compound  case  theory  remark  binding energy of the W 4f7/2 photoemission line (zero at the Fermi level, calibrated using one measured line) [eV]  tungsten 4f7/2 core-electron binding energy shift (ΔCEBE) from the same level in the substrate [eV]
adsorbate-free W(110)  surface W atom (bonded to 10 W, and to O and Si of the adsorbate; 0.1 Å above the adsorbate-free surface's top heavy atom) beside intact adsorbed Si(OEt)4, coverage 0.88 per nm²  RPBE ΔSCF on r2SCAN+rVV10 geometries  its lab check passed, but had no case like this; partly dissociated, with a bond stretched by over 18%; at best metastable, as a reacted form is lower  31.27  -0.13